First-principles data

beta-Si3N4 in P63/m, Pt on Si's site, net spin 0 μB at charge -2 and 1 μB at charge -3 by r²SCAN (remark: the spin is unsure; such energies were too low in their lab check) → E_em for electron capture at q = -2 (vertical, if radiative) 0.76 eV, E_opt (vertical), electron photoionization to the conduction band from charge -3 3.07 eV, vertical emission energy for radiative capture of a hole by the defect in charge state -3 1.92 eV, E_abs for hole photoemission to the valence band from q = -2 (vertical) 4.22 eV
m-HfO2, Au interstitial (Au_i), net magnetization 1 μB (q = 0), 0 μB (q = -1) by r²SCAN (remark: one charge is never the lowest (negative U); such energies were too low in their lab check) → E_em for electron capture at q = 0 (vertical, if radiative) 0.73 eV, E_opt (vertical), electron photoionization to the conduction band from charge -1 3.37 eV
diamond cubic Si in Fd-3m, Ge on Si's site next to interstitial H, net spin 0 μB at charge +1 and 1 μB at charge 0 by r²SCAN (remark: one charge is never the lowest (negative U); such energies were too low in their lab check) → E_em for electron capture at q = +1 (vertical, if radiative) 0.11 eV, E_opt (vertical), electron photoionization to the conduction band from charge 0 0.17 eV, vertical emission energy for radiative capture of a hole by the defect in charge state 0 0.61 eV, E_abs for hole photoemission to the valence band from q = +1 (vertical) 0.66 eV
B4 ZnO, N interstitial (N_i), total spin moment of 1 μB in the +2 charge state and 2 μB in the +1 charge state, with a metastable structure in the +2 charge state by HISS (remark: one charge is never the lowest (negative U); such values missed their lab check) → E_em for electron capture at q = +2 (vertical, if radiative) 1.51 eV, E_abs for hole photoemission to the valence band from q = +2 (vertical) 1.95 eV
corundum (Al2O3), Ir-on-Al substitution (IrAl), net magnetization 1 μB (q = -1), 2 μB (q = -2) by DD-r²SCAN (remark: one charge is never the lowest (negative U); the spin is unsure; such values missed their lab check) → E_em for electron capture at q = -1 (vertical, if radiative) 0.18 eV, E_opt (vertical), electron photoionization to the conduction band from charge -2 4.07 eV, vertical emission energy for radiative capture of a hole by the defect in charge state -2 6.07 eV, E_abs for hole photoemission to the valence band from q = -1 (vertical) 9.97 eV
hexagonal GaN, Ag-on-Ga substitution (AgGa), total spin moment of 1 μB in the -1 charge state and 0 μB in the -2 charge state, with a metastable structure in the -1 charge state by r²SCAN (remark: such energies were too low in their lab check) → E_em for electron capture at q = -1 (vertical, if radiative) 0.42 eV, E_opt (vertical), electron photoionization to the conduction band from charge -2 1.25 eV, vertical emission energy for radiative capture of a hole by the defect in charge state -2 1.12 eV, E_abs for hole photoemission to the valence band from q = -1 (vertical) 1.94 eV
low quartz (SiO2), P-vacancy pair (PSi–VO), total spin moment of 1 μB in the +2 charge state and 0 μB in the +1 charge state, with a metastable structure in the +1 charge state by DD-r²SCAN (remark: such values missed their lab check) → E_em for electron capture at q = +2 (vertical, if radiative) 4.82 eV, E_opt (vertical), electron photoionization to the conduction band from charge +1 8.80 eV, vertical emission energy for radiative capture of a hole by the defect in charge state +1 1.78 eV, E_abs for hole photoemission to the valence band from q = +2 (vertical) 5.76 eV
zinc-blende SiGe in #216, Rh-on-Si substitution (RhSi), ordered compound, not a random alloy, M_tot(q = 0) = 1 μB, M_tot(q = -1) = 0 μB by DD-r²SCAN (remark: the same atoms are lower as another defect; such values missed their lab check) → E_em for electron capture at q = 0 (vertical, if radiative) 0.12 eV, E_opt (vertical), electron photoionization to the conduction band from charge -1 0.48 eV, vertical emission energy for radiative capture of a hole by the defect in charge state -1 0.62 eV, E_abs for hole photoemission to the valence band from q = 0 (vertical) 0.98 eV
4H-SiC, As-vacancy pair (AsSi–VC), hh configuration (C at an h site, Si at an h site), magnetic moment 0 μB in charge state +1 and 1 μB in charge state 0 by HSE06 (remark: such energies were too low in their lab check) → E_em for electron capture at q = +1 (vertical, if radiative) 0.51 eV, E_opt (vertical), electron photoionization to the conduction band from charge 0 1.64 eV, vertical emission energy for radiative capture of a hole by the defect in charge state 0 1.50 eV, E_abs for hole photoemission to the valence band from q = +1 (vertical) 2.63 eV
bixbyite In2O3 in Ia-3, Al on In's site, on the In site with 6 O neighbours at a mean 2.19 Å, net spin 1 μB at charge +1 and 0 μB at charge 0, in a metastable form at charge 0 by DD-r²SCAN (remark: such values missed their lab check) → E_em for electron capture at q = +1 (vertical, if radiative) 0.92 eV